Computed values

SnGa4S7 (tin gallium sulfide) (Pc, monoclinic); LAK (remark: doubtful: it includes the strain energy of another functional's geometry); enthalpy of formation -0.9 eV per atom
Au2InAl3 (P-4m2), Mg substituting for In, 1 in 4; DFT-PBEsol; DOS near EF (about ±0.4 eV) 0.304 states/eV per atom
Rh-Cu-Ga compound Rh3CuGa4 (I4/mmm, tetragonal); MACE-MPA-0 (machine-learned potential) (remark: doubtful: it relaxed to a cell whose proportions differ from the given one's by over 8%); volume per atom 14 Å3/atom
ordered Ta0.625Nb0.375N (Amm2, orthorhombic); DFT-r2SCAN; DOS near EF (about ±0.4 eV) 0.165 states/eV per atom; mixing enthalpy with respect to P63/mmc NbN and P63/mmc TaN -3.635 meV atom⁻¹
Ca4CuAg3Co2O4S4 (C222); DFT-HSE06 (remark: doubtful); largest local magnetic moment (spin contribution) 2.654 Bohr magnetons
α-V2O5 (Pmmn), Cu substituting for V, 1 in 8; DFT-r2SCAN; computed HOMO-LUMO gap 0.000 eV
Co-Cu compound Co3Cu2 (Cm, monoclinic), neutral N interstitial defect, cell size N_atoms = 30; DFT-r2SCAN; DOS near EF (about ±0.4 eV) 0.739 states/eV per atom; degree of spin polarisation around EF -59.31 %; largest local magnetic moment (spin contribution) 1.970 Bohr magnetons
SrPtAs (strontium platinum arsenide), (11-20)-oriented slab, ca. 11 Å thick, in the ordered crystal's own setting, outermost Sr sites occupied by Na; DFT-r2SCAN; DOS near EF (about ±0.2 eV) 0.474 states/eV per atom
LaCoAs2 (lanthanum cobalt arsenide) (C2/m, monoclinic), substitutional Fe impurity at the Co site, site fraction 1/8; DFT-r2SCAN; largest local magnetic moment (spin contribution) 2.868 Bohr magnetons
Mg2C3 (C2/m), (100) surface, 14.0 Å film; DFT-HSE06; computed VBM–CBM gap 1.5 eV
W-Ir-Al compound WIr5Al4 (P4/mmm, tetragonal); DFT-HSE06; DOS near EF (about ±0.2 eV) 0.127 states/eV per atom
HfTiGe (hafnium titanium germanide) (P-62m, hexagonal); DFT-PBEsol; c33 202.2 GPa; c44 108.6 GPa; Poisson's ratio (Voigt–Reuss–Hill average) 0.250; polycrystalline P-wave velocity 5.255 km/s; polycrystalline shear wave velocity 3.034 km/s; θD from the mean sound velocity 387.9 K
Mn-Au compound MnAu3 (I4/mmm, tetragonal), (100) surface plane, thickness t = 8.0 Å; DFT-HSE06; computed VBM–CBM gap 0.0 eV
RhPt8Al2 (C2/m), (001) surface, 17.7 Å film; r²SCAN+SOC; work function φ 4.8 eV
Ga-Pt-Ag compound Ga3PtAg12 (Im-3m, cubic); DFT-r2SCAN; ρ 10.46 g/cm³; nearest-neighbor distance averaged over all atoms 2.876 angstrom; lattice constant a 8.139 angstrom; average distance d_avg from Pt to the 12 nearest atoms 2.879 angstrom; average distance d_avg from Ga to the 12 nearest atoms 2.877 angstrom
tin monoarsenide, (10-10)-oriented slab, roughly 10 Å in thickness, outermost As sites occupied by Au; DFT-r2SCAN (remark: doubtful); DOS near EF (about ±0.2 eV) 0.262 states/eV per atom
Fe-Rh-Au compound Fe2RhAu (I4/mmm, tetragonal), (100) surface plane, thickness t = 5.7 Å; AM05 (remark: doubtful: it includes the strain energy of another functional's geometry); γ_surf 2.4 J m⁻²
Mg-La-Zn-In compound MgLaZnIn (F-43m, cubic); MACE-MPA-0 (machine-learned potential) (remark: without LO-TO splitting); highest optical phonon frequency at Γ 174 1/cm
HgZnMg2Se2Te2 (Amm2, orthorhombic); DFT-PBEsol; bulk elastic modulus 45 GPa
MnPt7Ge2 (I4/mmm), (100) surface, 3.9 Å film; DFT-HSE06; degree of spin polarisation around EF -7.29 %; largest local magnetic moment (spin contribution) 4.453 Bohr magnetons
Na2CdSnO4 (sodium cadmium tin oxide) (P2/m, monoclinic), substitutional S impurity at the O site (next to 1 Cd, 3 Na and 2 Sn), site fraction 1/16; DD-r²SCANH; computed widest band gap in the vicinity of the Fermi level 4.022 eV; computed HOMO-LUMO gap 4.022 eV
L12 Rh3V, substitutional Mo impurity at the vanadium site, site fraction 1/8; DFT-PBEsol; DOS near EF (about ±0.4 eV) 0.747 states/eV per atom
CaIrP (calcium iridium phosphide) (P213, cubic); r²SCAN+rVV10; DOS near EF (about ±0.4 eV) 0.227 states/eV per atom
LiAgAl2S4 (lithium silver aluminum sulfide) (I-4, tetragonal); DFT-r2SCAN; enthalpy of formation -1.2 eV per atom
A15 IrTi3, substitutional Cu impurity at the Ti site, site fraction 1/24; SevenNet-0 (machine-learned potential); ΔE_sub 0.4 eV
LaVNiP2 (lanthanum vanadium nickel phosphide) (I-4m2, tetragonal), substitutional Sr impurity at the La site, site fraction 1/5; DFT-PBEsol; ΔE_sub 0.7 eV
Zr6CO2, (10-10)-oriented slab, ca. 15 Å thick, in the ordered crystal's own setting, outermost O sites occupied by Se; DFT-r2SCAN; DOS near EF (about ±0.2 eV) 0.787 states/eV per atom
Ca3Au8Si3 (calcium gold silicide) (P-1, triclinic), neutral Si vacancy (5-fold site), cell size N_atoms = 28; HISS; DOS near EF (about ±0.4 eV) 0.269 states/eV per atom
CuAs2Se (P3m1, trigonal); r²SCAN+D3(BJ); DOS near EF (about ±0.4 eV) 0.432 states/eV per atom
CsRbScAgF6 (R3); DFT-HSE06 (remark: doubtful: the cell and its end members may not have kept one structure); mixing enthalpy with respect to R-3 Rb2ScAgF6 and R-3 Cs2ScAgF6 2.463 meV atom⁻¹
MoIr2 (Pnma), (100) surface, 9.5 Å film; r²SCAN+SOC; computed VBM–CBM gap 0.0 eV
In2Te4S (C2/m, monoclinic); HSE06+D3 (remark: doubtful: the cell and its end members may not have kept one structure); mixing enthalpy with respect to C2/m In2Te5 and C2/m In2S5 119.5 meV atom⁻¹